crystal	case	functional	remark	energy relative to the wurtzite phase [meV per formula unit]
NaCl-type AlN with 16.7% In and 16.7% Gd substitution on the cation sublattice	relaxed lattice parameters and positions (zero stress), one Al32In8Gd8N48 SQS, no configurational averaging	DFT-PBEsol	the same calculation in r2SCAN+rVV10 missed its lab check	340.4
La-doped rocksalt Zn0.67Mg0.33O with La on 12.5% of cation sites and charge-compensating cation vacancies on 6.25%	relaxed lattice parameters and positions (zero stress), one Zn23Mg16La6O48 SQS, no configurational averaging	DFT-PBEsol	the same calculation in r2SCAN+rVV10 missed its lab check	52.1
zinc blende GaN co-doped with 8.33% Ca and 8.33% Sn on the cation sites	relaxed lattice parameters and positions (zero stress), one Ga40Ca4Sn4N48 SQS, no configurational averaging	DFT-r2SCAN	not checked against measurements	15.5
NaCl-type AlN with 4.17% In and 4.17% Y substitution on the cation sublattice	relaxed lattice parameters and positions (zero stress), one Al44In2Y2N48 SQS, no configurational averaging	DFT-PBEsol	the same calculation in r2SCAN+rVV10 missed its lab check	272.2
Ca-Sn co-doped h-BN-like AlN (16.7% Ca, 16.7% Sn of cation sites), constrained to be planar	relaxed lattice parameters and positions (zero stress), one Al32Ca8Sn8N48 SQS, no configurational averaging	HSE06 on r2SCAN+rVV10 geometries	not checked against measurements	251.1
zinc blende AlN co-doped with 16.7% Ga and 16.7% Lu on the cation sites	relaxed lattice parameters and positions (zero stress), one Al32Ga8Lu8N48 SQS, no configurational averaging	HSE06 on r2SCAN+rVV10 geometries	not checked against measurements	57.7
layered hexagonal (held flat) Al0.75Sc0.25N with As on 4.17% of the anion sites	stress-free, one quasi-random Al36Sc12N46As2 cell	DFT-r2SCAN	not checked against measurements	215.2
zinc blende GaN co-doped with 16.7% Be and 16.7% Si on the cation sites	relaxed lattice parameters and positions (zero stress), one Ga32Be8Si8N48 SQS, no configurational averaging	DFT-PBEsol	not checked against measurements	-17.7